Computed values

At the PBEsol on HSE06 geometries level, $\mathrm{S_{Si}}$–$\mathrm{As_{Si}}$ in elemental silicon (Si) (charge 0, spin 1/2, about Cs symmetry, nucleus: Si with 4 Si at 2.36 to 2.37 Å, 5.88 Å from the atom with the most spin, mean of 2 alike) (remark: the cell is far too small for this state; the isotropic part lacks core polarization) shows a ²⁹Si Fermi contact term of -19.2 MHz and a b(²⁹Si) (A∥ = a + 2b) of -0.37 MHz.